With r2SCAN, we obtain for Mn₃FeNi₂ (space group P4/mmm) a D(E) averaged from about 0.2 eV below to about 0.2 eV above E_F of 0.435 states/eV per atom, a spin polarization around the Fermi energy of -49.74 % and a maximum local spin moment of 3.713 Bohr magnetons. Experimentally, unstrained InSb (zincblende, F-43m) has a bulk modulus of 48 GPa (low-temperature limit). Calculations on InSb (space group R3m) (on the lattice of BiSb) with PET-MAD-S 1.6 (machine-learned potential) yield a bulk modulus B_0 of 18 GPa. Calculations on MgVI4 (space group C2/m) (spins 120° spiral) with LDA yield a maximum local spin moment of 2.614 Bohr magnetons and an energy relative to the ferromagnetically initialized solution of -9.891 meV per V atom. With DD-r2SCANH, we obtain for Be₂Si₂NAs₃ (space group C2) a photon energy at which the absorption coefficient reaches 10 μm⁻¹ of 2.889 eV, a R at 589 nm of 29.46 %, an index of refraction n for 589 nm light of 3.374, an Im(ñ) at 589 nm of 0.039, an index of refraction n for 193 nm light of 2.421 and an Im(ñ) at 193 nm of 2.737.